DFT results

reaction Rh(acac)(CO)2* → Rh(acac)(CO)* + CO* on Rh(211) precovered with 7.3 CO per nm², 1.78 nm² cell, acac: acetylacetonate / r2SCAN+rVV10//rev-vdW-DF2 (remark: the same calculation in rev-vdW-DF2 missed its lab check on clean surfaces' barriers; the slab's lower magnetic state isn't used) / E$_{a}$ from the adsorbed reactant 0.18 eV / E$_{a}$,app (from the gas-phase reactant) -2.92 eV
CH$_{3}$CCHCCH$_{2}$* dissociating to CH$_{2}$CCHCCH$_{2}$* + H* on Al/Cu-terminated η2-CuAl(001) (b < c < a) / RPBE//rev-vdW-DF2 / E$_{a}$ from the adsorbed reactant 1.47 eV
reaction Ti(N(CH3)2)4* → Ti(CH3NCH2)(N(CH3)2)3* + H* on Si-terminated C54-TiSi2(111) precovered with 3.9 N(CH3)2 per nm², 1.82 nm² cell / RPBE//rev-vdW-DF2 (remark: the search may have missed a lower arrangement of the layer; the reactant is unbound in this method, so this means little) / E$_{a}$ from the adsorbed reactant 1.74 eV
the reaction CH3CH(CH3)OH* → CH3CH(CH3)O* + H* on Ru(0001) precovered with 2.0 CH2CHCHCH2 per nm², 1.02 nm² cell / rev-vdW-DF2 (remark: this method missed its lab check on clean surfaces' barriers) / E$_{a}$ from the adsorbed reactant 0.52 eV / transition-state destabilisation relative to the clean surface, both energies referenced to the gas (positive = less stable) 0.02 eV
reaction Pt(CH3)3(Cp)* → Pt(CH3)3* + (Cp)* on Si-terminated PtSi(011) (axes b < a < c) precovered with 3.8 N(CH3)2 per nm², 1.58 nm² cell / optB88-vdW//rev-vdW-DF2 (remark: the same calculation in rev-vdW-DF2 missed its lab check on clean surfaces' barriers; DFT didn't follow the whole path) / E$_{a}$ from the adsorbed reactant 1.23 eV / E$_{a}$,app (from the gas-phase reactant) 0.51 eV
the reaction H2* → 2 H* on Si-terminated tetragonal MoSi2(112) precovered with 8.1 Cl per nm², 1.24 nm² cell / RPBE//rev-vdW-DF2 (remark: the surface itself rearranges; the layer rearranges into a lower form than its reference; the layer has a lower arrangement that the search missed; counts from the reactant's rearranged layer; may include a further rebuilding of the surface; DFT didn't follow the whole path) / E$_{a}$ from the adsorbed reactant 1.16 eV
hydrogen transfer from cyclo[C(CH$_{3}$)CH$_{2}$CH$_{2}$CH$_{2}$CH$_{2}$]* to the Al-terminated D0_23-ZrAl$_{3}$(110) surface, giving cyclo[C(CH$_{3}$)CH$_{2}$CH$_{2}$CH$_{2}$CH]* + H* / r2SCAN+rVV10//rev-vdW-DF2 (remark: the same calculation in rev-vdW-DF2 missed its lab check) / E$_{a}$ from the adsorbed reactant 1.08 eV
elementary step Ir(CH$_{2}$CHCH$_{2}$)$_{3}$* → Ir(CH$_{2}$CHCH$_{2}$)$_{2}$(CH$_{2}$CHCH)* + H* on CO-covered Ir(211) with 7.7 preadsorbed CO per nm², 1.82 nm² cell / RPBE//rev-vdW-DF2 (remark: the reactant is unbound in this method, so this means little) / E$_{a}$ from the adsorbed reactant 0.94 eV
SiH$_{2}$Cl$_{2}$* → SiHCl$_{2}$* + H* over Si-terminated TaSi$_{2}$(10$\bar{1}$2) in the presence of 7.9 CH$_{3}$O per nm², 1.53 nm² cell / rev-vdW-DF2 (remark: this method missed its lab check on clean surfaces' barriers; the surface itself rearranges; the layer rearranges into a lower form than its reference; an adsorbed state may be short-lived; it may split as it lands; the layer has a lower arrangement that the search missed; counts from the reactant's rearranged layer; the top may be too high, as its layer is in a higher form than the reactant's; the search may have missed a lower arrangement of the layer; may include a further rebuilding of the surface; the barrier may be too low, as DFT didn't follow the whole path) / E$_{a}$ from the adsorbed reactant 0.74 eV
the reaction HCO* → CH* + O* on Al-terminated NiAl(100) / optB88-vdW//rev-vdW-DF2 (remark: the same calculation in rev-vdW-DF2 missed its lab check) / E$_{a}$ from the adsorbed reactant 0.37 eV
dissociation step *CH$_{2}$C(C)CH → *CH$_{2}$CC + *CH on the (110) facet of RuAl terminated by both Al and Ru / optB88-vdW//rev-vdW-DF2 (remark: the same calculation in rev-vdW-DF2 missed its lab check) / E$_{a}$ from the adsorbed reactant 0.44 eV
reaction Ta((CH3)3CN)(N(CH3)2)(NH3)* → Ta((CH3)3CN)(N(CH3)2)(NH2)* + H* on N-terminated ε-TaN(10-11) / optB88-vdW//rev-vdW-DF2 (remark: the same calculation in rev-vdW-DF2 missed its lab check) / E$_{a}$ from the adsorbed reactant 0.58 eV
MoO$_{2}$Cl$_{2}$* → MoOCl$_{2}$* + O* on Mo-precovered, Si-terminated Mo$_{3}$Si(110) (17.7 Mo/nm²), 1.35 nm² cell / optB88-vdW//rev-vdW-DF2 (remark: the same calculation in rev-vdW-DF2 missed its lab check on clean surfaces' barriers; an adsorbed state may be short-lived; it may split as it lands; the barrier may be far too high, as the path may not begin at the reactant's lowest pose) / E$_{a}$ from the adsorbed reactant 0.50 eV
SiH$_{3}$Cl* → SiH$_{3}$* + Cl* over Si-terminated CoSi$_{2}$(111) in the presence of 3.6 CO per nm², 1.12 nm² cell / r2SCAN+rVV10//rev-vdW-DF2 (remark: the same calculation in rev-vdW-DF2 missed its lab check on clean surfaces' barriers) / E$_{a}$ from the adsorbed reactant 0.81 eV / reverse activation energy relative to the separately adsorbed products 1.34 eV / E$_{a}$,app (from the gas-phase reactant) 0.43 eV / transition-state destabilisation relative to the clean surface, both energies referenced to the gas (positive = less stable) -0.08 eV
HCOOH* → HCOO* + H* on Mo(321) already carrying 7.2 × 10¹⁴ Cl adatoms/cm², 1.11 nm² cell / r2SCAN+rVV10//rev-vdW-DF2 (remark: the same calculation in rev-vdW-DF2 missed its lab check on clean surfaces' barriers; the layer rearranges into a higher form than its reference, and a lower one may exist) / E$_{a}$ from the adsorbed reactant 0.49 eV
reaction Al(CH3CH(CH2)CH3)2(Me-amd)* → Al(CH3CH(CH2)CH3)2* + Me-amd* on Al/Cu-terminated θ-CuAl2(101), Me-amd: N,N'-dimethylacetamidinate / optB88-vdW//rev-vdW-DF2 (remark: the same calculation in rev-vdW-DF2 missed its lab check) / E$_{a}$ from the adsorbed reactant 0.28 eV / E$_{a}$,app (from the gas-phase reactant) -1.46 eV
reaction Hf(N(CH3)2)3(NH)* → Hf(HN(CH3)2)(N(CH3)2)2N* on Hf/N-terminated HfN(100) / r2SCAN+rVV10//rev-vdW-DF2 (remark: the same calculation in rev-vdW-DF2 missed its lab check) / E$_{a}$ from the adsorbed reactant 1.74 eV
SiH$_{3}$Cl* decomposition to SiH$_{3}$* + Cl* over Co/Si-terminated CoSi(100) with 13.7 atoms/nm² of predeposited silicon, 1.17 nm² cell / r2SCAN+rVV10//rev-vdW-DF2 (remark: the same calculation in rev-vdW-DF2 missed its lab check on clean surfaces' barriers; the slab's lower magnetic state isn't used) / E$_{a}$ from the adsorbed reactant 0.73 eV / reverse activation energy relative to the separately adsorbed products 1.87 eV / E$_{a}$,app (from the gas-phase reactant) 0.38 eV
reaction (EtCp)* → cyclo[C(CHCH3)CHCHCHCH]* + H* on Al-terminated Ni2Al3(10-11) / r2SCAN+rVV10//rev-vdW-DF2 (remark: the same calculation in rev-vdW-DF2 missed its lab check) / E$_{a}$ from the adsorbed reactant 1.11 eV
the reaction N2O* → NO* + N* on Pt(111) / optB88-vdW//rev-vdW-DF2 (remark: the same calculation in rev-vdW-DF2 missed its lab check; an earlier saddle may be higher) / E$_{a}$ from the adsorbed reactant 0.34 eV / E$_{a}$,app (from the gas-phase reactant) 0.13 eV